First-principles data

cyclo[CCH(O)CH2CH2CCHCH2CH] adsorbed on Ru(0001) was studied in r2SCAN+rVV10//rev-vdW-DF2 (remark: the same calculation in rev-vdW-DF2 missed its lab check), where its energy of formation from H2O(g), CH4(g) and H2(g) equals 8.00 eV.